Calculated properties

compound  space group  case  functional  remark  result
gas-phase WH2 fragmenting into WH and atomic hydrogen  -  -  ωB97M-V//ωB97X-D3(BJ)  not checked against measurements  BDE at 0 K 2.91 eV
LiPdIn2  Fm-3m  r2SCAN structure  PBEsol  -  Fermi velocity averaged over the Fermi surface 11.5 ×10⁵ m/s
hydroxylated m-HfO2(-111) slab with 2.3 singly coordinated and 2.3 bridge-bonded OH groups per nm² of surface  -  F atom (in F5W; bonded to W, and to Hf of the surface; F-W 2.10 Å, F-surface Hf 2.13 Å; one of 2 alike) of the adsorbed product of the step O-H* + WF6 → O-WF5* + HF, adsorption density 0.76 nm⁻²  r²SCAN on r²SCAN+rVV10 geometries  the product may have lower forms  ground-state q_Bader(F) -0.71 e; final-state partial charge on F from Bader analysis, including the charge of the core hole -0.01 e; gain in QTAIM electron population of the adsorbate due to the core hole (exaggerates the charge transfer) 0.23; full span of initial-state F 1s XPS shifts within the set of like atoms (highest − lowest) 0.08 eV
WF6 adsorption complex on clean Mo(110)  -  coverage 0.89 per nm², reacted: split into WF5 (on Mo) and F (on Mo), 1 W-F bond opened  r²SCAN+rVV10  this method missed its lab check; other products may be lower  E_ads for reactive adsorption from the gas phase (negative if exothermic) -3.77 eV
(3-dimethylaminopropyl)dimethylindium adsorbed on α-cristobalite SiO2(101) with 4.9 single silanols per nm²  -  undissociated, 0.61 molecules/nm²  r²SCAN+rVV10  -  distortion energy of the surface on adsorption 0.17 eV; adsorbate distortion energy 0.05 eV; interaction energy of adsorbate and substrate frozen in their adsorbed geometries -1.07 eV; Ec^nl contribution to E_ads -0.41 eV
a-In–Ga–Zn–O with cation ratio In:Ga:Zn = 5:1:6  -  random O atom, no defects  r²SCAN with a full core hole  such values missed their lab check; a learned potential made the glass  arithmetic mean of the oxygen K-edge onsets of 32 sites (defined at 0.25 Mb, 1 eV spectral broadening, energy axis calibrated with the measured ZnO peak) 531.74 eV; minimum O K-edge absorption onset over 32 sites (cross-section threshold 0.25 Mb, 1 eV broadening, calibrated to the measured ZnO peak) 531.04 eV; onset energy E_onset of the O K absorption edge at 0.25 Mb (largest of 32 site values, 1 eV broadening, calibrated against the measured ZnO peak) 532.59 eV; 1σ spread in the O K-edge onset energy across 32 sites 0.38 eV; O K-edge absorption onset averaged over the 5 sites bonded to 2 In and 2 Zn (0.25 Mb threshold, 1 eV broadening, calibrated to the measured ZnO peak) 531.44 eV; O K-edge absorption onset averaged over the 5 sites bonded to 3 In and 1 Zn (0.25 Mb threshold, 1 eV broadening, calibrated to the measured ZnO peak) 531.61 eV
zinc-blende GeSi  F-43m  interstitial Mn  r²SCAN  a lower state may be missing  number of unpaired electrons in the +2 charge state 5; number of unpaired electrons in the +1 charge state 4; number of unpaired electrons in the 0 charge state 3; Mn local moment for q = +2 (PAW sphere) 3.92 μ_B; Mn local moment for q = +1 (PAW sphere) 3.41 μ_B; Mn local moment for q = 0 (PAW sphere) 2.95 μ_B
amorphous InGaZnO4 of low density (4.75 g/cm³)  -  Zn atom (bonded to 4 O at 1.87 to 2.11 Å), defect-free, quenched sample 3  LAK on r²SCAN geometries  such values missed their lab check; a learned potential made the glass  ⁶⁷Zn quadrupole coupling C_Q (eQV_zz/h) -28.1 MHz
2 QL α-In2Se3 film (AcBbA BcCaB from bottom to top, four-coordinate sides face to face)  -  stacking read from the bottom up, capitals denote anions, doped in a symmetric double-gate geometry, carrier temperature 300 K, ions clamped, steps taken as upper minus lower vacuum after extrapolating each to halfway between the outermost atomic planes  r²SCAN+rVV10  this method missed its lab check  electrostatic potential difference across the stack at an electron concentration of 3×10¹³ cm⁻² -9.7 mV
clean Ru(0001)  -  reaction [CHO2]* + Hf(NMe2)4 → NMe2* + [CHO2]Hf(NMe2)3* (Hf(NMe2)4 = tetrakis(dimethylamido)hafnium) at a full inhibitor layer of HCOOH (bound by HCOOH → CHO2* + ½ H2; 7.6 per nm²), less one molecule per cell,, 1.57 nm² surface unit cell  rev-vdW-DF2//r²SCAN+rVV10  not checked against measurements; from a constrained structure, not a true saddle  apparent activation energy relative to the separated reactants 0.87 eV; energy barrier with respect to the adsorbed state 1.64 eV
bond cleavage in the gas-phase In(OAc) anion yielding neutral In and the OAc anion  -  -  ωB97M-V//ωB97X-D3(BJ)  not checked against measurements  energy of dissociation at 0 K 1.38 eV
amorphous Si3N4 surface with 4.3 NH2 nm⁻² and 4.3 NH nm⁻²  -  reaction [C6H5S]* + HfCp(NMe2)3 → NMe2* + [C6H5S]Hf(C5H5)(NMe2)2 (HfCp(NMe2)3 = (cyclopentadienyl)tris(dimethylamido)hafnium) at a full inhibitor layer of benzenethiol (bound by PhSH + NH2* → C6H5S* + NH3; 3.4 per nm²), 1.16 nm² surface unit cell  rev-vdW-DF2//r²SCAN+rVV10  not checked against measurements; from a constrained structure, not a true saddle; its edge-sharing tetrahedra may be unusually reactive; one patch of a glass that a learned potential made; the slab has a lower form  apparent activation energy relative to the separated reactants 5.08 eV; energy barrier with respect to the adsorbed state 5.74 eV